{"formula": "silicon carbide (SiC)", "sg": "P6₃/mmc", "case": "(101̄0) surface plane, 5.0 Å slab", "xc": "GGA-PBEsol", "density of states N(E) averaged over approximately EF ± 0.2 eV [states/eV per atom]": 0.174}
{"formula": "As1 Cl1 Cu1 Sc1", "sg": "R3m", "case": "freestanding sheet, layer count 1", "xc": "PBE+D3(BJ)", "density of states N(E) averaged over approximately EF ± 0.2 eV [states/eV per atom]": 0.684, "spin polarization near EF [%]": 22.13, "maximum spin magnetic moment on a single atom [μ_B]": 0.251}
{"formula": "L10 CoPt(101)", "case": "10.9 Å slab", "xc": "GGA-PBE", "density of states N(E) averaged over approximately EF ± 0.2 eV [states/eV per atom]": 1.191, "spin polarization near EF [%]": -67.06, "maximum spin magnetic moment on a single atom [μ_B]": 1.961}
{"formula": "β-tin Si", "sg": "I41/amd", "xc": "RPBE", "density of states N(E) averaged over approximately EF ± 0.2 eV [states/eV per atom]": 0.364, "average electron speed at the Fermi level [10⁵ m/s]": 12.43}
{"formula": "ordered Hf₀.₅Ti₀.₅N(110)", "sg": "P4/mmm", "case": "6.5 Å slab", "xc": "GGA-PBE", "density of states N(E) averaged over approximately EF ± 0.2 eV [states/eV per atom]": 0.408}
{"formula": "As4 In5 N1", "sg": "R3m", "xc": "r²SCAN", "density of states N(E) averaged over approximately EF ± 0.2 eV [states/eV per atom]": 0.080}
{"formula": "anti-CdI2-type Ti2O", "sg": "P-3m1", "case": "(10-10) surface, 12.8 Å film", "xc": "GGA-PBE", "density of states N(E) averaged over approximately EF ± 0.2 eV [states/eV per atom]": 1.034}
{"formula": "C1 N1 Nb1 Ta1(112̄0)", "sg": "P3m1", "case": "7.5 Å slab", "xc": "r²SCAN", "density of states N(E) averaged over approximately EF ± 0.2 eV [states/eV per atom]": 0.523}
{"formula": "ordered Sn₀.₂₅Si₀.₂₅Ge₀.₅", "sg": "P6₃mc", "xc": "BLYP", "remark": "doubtful", "density of states N(E) averaged over approximately EF ± 0.2 eV [states/eV per atom]": 0.029}
{"formula": "D019 Ti3In", "sg": "P63/mmc", "case": "(0001) surface, 4.7 Å film", "xc": "r²SCAN", "density of states N(E) averaged over approximately EF ± 0.2 eV [states/eV per atom]": 2.050}
{"formula": "IrO2", "sg": "P42/mnm", "case": "(100) surface, 11.2 Å film", "xc": "GGA-PBE", "density of states N(E) averaged over approximately EF ± 0.2 eV [states/eV per atom]": 0.802}
{"formula": "N2 Ta1 W1(112̄0)", "sg": "P6̄m2", "case": "5.8 Å slab", "xc": "r²SCAN", "density of states N(E) averaged over approximately EF ± 0.2 eV [states/eV per atom]": 0.506}